Compound  Space group  Case  Theory  Remark  Result
Rh2In2Sn  P-3m1  -  r²SCAN+SOC  -  density of electronic states g(E) within roughly 0.2 eV on either side of the Fermi level 0.415 states/eV per atom
Pt5Ag6  -  (100) surface slab, thickness ≈ 9 Å, indexed as {211} in the underlying cubic cell  DFT-HSE06  -  density of electronic states g(E) within roughly 0.2 eV on either side of the Fermi level 0.369 states/eV per atom
(100) CaRhGeSi2 surface  I4mm, No. 107  6.2 Å slab  DFT-HSE06  doubtful  density of electronic states g(E) within roughly 0.2 eV on either side of the Fermi level 0.290 states/eV per atom
(0001) Ta3W surface  R-3m, No. 166  4.7 Å slab  DFT-HSE06  -  density of electronic states g(E) within roughly 0.2 eV on either side of the Fermi level 0.868 states/eV per atom
Ti3WRu2  -  (110) surface slab, thickness ≈ 9 Å, Pt substituted for the outermost Ru  DFT-r2SCAN  -  density of electronic states g(E) within roughly 0.2 eV on either side of the Fermi level 0.918 states/eV per atom
TaSe3  P21/m, No. 11  nanosheet, 1 monolayer  r²SCAN+D3(BJ)  -  density of electronic states g(E) within roughly 0.2 eV on either side of the Fermi level 0.115 states/eV per atom
(001) Sc2Ti2CBi2 surface  I4/mmm, No. 139  14.9 Å slab  DFT-PBEsol  -  density of electronic states g(E) within roughly 0.2 eV on either side of the Fermi level 0.724 states/eV per atom
MgZrSb  -  (100) surface slab, thickness: approx. 11 Å, indexing: ordered cell, substitution: In for outermost Mg  DFT-r2SCAN  -  density of electronic states g(E) within roughly 0.2 eV on either side of the Fermi level 0.530 states/eV per atom
(11-20) SrCaRhGa surface  R3m, No. 160  8.5 Å slab  DFT-r2SCAN  doubtful  density of electronic states g(E) within roughly 0.2 eV on either side of the Fermi level 0.620 states/eV per atom
(110) HfRu2Ge surface  Fm-3m, No. 225  6.6 Å slab  DFT-HSE06  doubtful  density of electronic states g(E) within roughly 0.2 eV on either side of the Fermi level 0.467 states/eV per atom
ScRuPtSn  I-4m2, No. 119  -  r²SCAN+SOC  -  density of electronic states g(E) within roughly 0.2 eV on either side of the Fermi level 0.255 states/eV per atom; mean magnitude of the group velocity on the Fermi surface 7.539 10⁵ m/s
RhCo4  I4/mmm  (101) surface, 10.1 Å film  DFT-PBEsol  -  density of electronic states g(E) within roughly 0.2 eV on either side of the Fermi level 1.371 states/eV per atom; spin polarisation near the Fermi level -47.57 %; maximum atom-resolved spin moment 1.891 μB
YPd3Au4  I4/mmm  (100) surface, 6.1 Å film  DFT-HSE06  doubtful  density of electronic states g(E) within roughly 0.2 eV on either side of the Fermi level 0.262 states/eV per atom
Ti3B3N  Cmcm  (001) surface, 6.0 Å film  DFT-HSE06  -  density of electronic states g(E) within roughly 0.2 eV on either side of the Fermi level 0.308 states/eV per atom
Sr2CaAg6  -  (10-10) film, about 7 Å thick ({11-20} on the underlying hexagonal axes)  HSEsol  doubtful: the k-mesh, or the interpolation on it, may be too coarse  density of electronic states g(E) within roughly 0.2 eV on either side of the Fermi level 0.250 states/eV per atom
Sc3Rh4Cu  R-3m, No. 166  -  r²SCAN+SOC  -  density of electronic states g(E) within roughly 0.2 eV on either side of the Fermi level 0.391 states/eV per atom
IrNiO4  -  (010) film, about 12 Å thick ({110} on the underlying tetragonal axes), with S for the outermost O  DFT-PBEsol  -  density of electronic states g(E) within roughly 0.2 eV on either side of the Fermi level 0.689 states/eV per atom; spin polarisation near the Fermi level -7.36 %; maximum atom-resolved spin moment 0.837 μB
Ta2Mo3  P4/mmm, No. 123  -  HSE12s  -  density of electronic states g(E) within roughly 0.2 eV on either side of the Fermi level 0.493 states/eV per atom
Hf2N  Pnnm  (001) surface, 6.4 Å film  DFT-r2SCAN  -  density of electronic states g(E) within roughly 0.2 eV on either side of the Fermi level 0.753 states/eV per atom
RuPt8  I4/mmm  (110) surface, 17.6 Å film  r²SCAN+SOC  -  density of electronic states g(E) within roughly 0.2 eV on either side of the Fermi level 1.525 states/eV per atom
(11-20) Co4Pd surface  R-3m, No. 166  8.9 Å slab  DFT-HSE06  doubtful: the cells may be in different spin or electronic states, so their differences needn't come from the stated change  density of electronic states g(E) within roughly 0.2 eV on either side of the Fermi level 0.235 states/eV per atom; spin polarisation near the Fermi level -5.71 %; maximum atom-resolved spin moment 2.361 μB
YbAu2  I4/mmm, No. 139  -  SG4  -  density of electronic states g(E) within roughly 0.2 eV on either side of the Fermi level 0.343 states/eV per atom; mean magnitude of the group velocity on the Fermi surface 7.077 10⁵ m/s
(010) Zr2S3 surface  C2/m, No. 12  21.4 Å slab  BEEF-vdW  -  density of electronic states g(E) within roughly 0.2 eV on either side of the Fermi level 0.396 states/eV per atom
(010) ScTiIr surface  Pnma, No. 62  8.6 Å slab  r²SCAN+SOC  -  density of electronic states g(E) within roughly 0.2 eV on either side of the Fermi level 1.067 states/eV per atom
(001) V10Mn surface  C2/m, No. 12  14.6 Å slab  DFT-PBEsol  -  density of electronic states g(E) within roughly 0.2 eV on either side of the Fermi level 1.471 states/eV per atom
(100) NbIr2Cu surface  I4/mmm, No. 139  7.9 Å slab  DFT-HSE06  -  density of electronic states g(E) within roughly 0.2 eV on either side of the Fermi level 0.558 states/eV per atom
BaRh2GeP  -  (100) surface slab, thickness ≈ 8 Å, Co substituted for the outermost Rh  DFT-PBEsol  -  density of electronic states g(E) within roughly 0.2 eV on either side of the Fermi level 0.409 states/eV per atom
Fe5WSi4  P4/mmm  (110) surface, 3.8 Å film  DFT-PBEsol  doubtful  density of electronic states g(E) within roughly 0.2 eV on either side of the Fermi level 0.833 states/eV per atom; spin polarisation near the Fermi level -43.90 %
CePd2Si2  -  (100) surface slab, thickness ≈ 8 Å, Sr substituted for the outermost Ce  DFT-PBEsol  doubtful  density of electronic states g(E) within roughly 0.2 eV on either side of the Fermi level 1.030 states/eV per atom; spin polarisation near the Fermi level 26.04 %
Sc5Ag4Al  P4/mmm  (110) surface, 7.2 Å film  r²SCAN+D3(BJ)  -  density of electronic states g(E) within roughly 0.2 eV on either side of the Fermi level 0.999 states/eV per atom
Rh2InSn  I4/mmm, No. 139  -  DFT-PBEsol  -  density of electronic states g(E) within roughly 0.2 eV on either side of the Fermi level 0.507 states/eV per atom; mean magnitude of the group velocity on the Fermi surface 4.917 10⁵ m/s
(100) Nb3Ru4Cu surface  I4/mmm, No. 139  4.4 Å slab  DFT-r2SCAN  doubtful  density of electronic states g(E) within roughly 0.2 eV on either side of the Fermi level 0.679 states/eV per atom